## silicon, Cd_i defect, charge +1, spin 1/2, about Td symmetry, nucleus: Si with 4 Si at 2.35 Å, 9.73 Å from the atom with the most spin, mean of 12 alike
r²SCAN on HSE06 geometries results
remark: this charge is never the stable one; probably depends on the cell's size; the isotropic part lacks core polarization
isotropic part of the ²⁹Si hyperfine tensor: -3.75 MHz
²⁹Si dipolar hyperfine coupling T (A∥ = a_iso + 2T): -0.32 MHz